Simulation summary

* silicon dangling bond (three carbon neighbors) with added hydrogen near the interface between Al<sub>2</sub>O<sub>3</sub> and the (0001) face of 4H-SiC, 0.9 Å into the 4H-SiC from its (0001) silicon-face interface with Al<sub>2</sub>O<sub>3</sub> (interface 1): HSE (remark: one site in one model; a lower structure may be missing; this method missed its lab check) binding energy (positive if bound) relative to interstitial H 4.8 Å into the 4H-SiC (Fermi level at the VBM of 4H-SiC) 0.56 eV, binding energy (positive if bound) relative to interstitial H 4.8 Å into the 4H-SiC (Fermi level at mid-gap of 4H-SiC) 3.69 eV, binding energy (positive if bound) relative to interstitial H 4.8 Å into the 4H-SiC (Fermi level at the CBM of 4H-SiC) 2.04 eV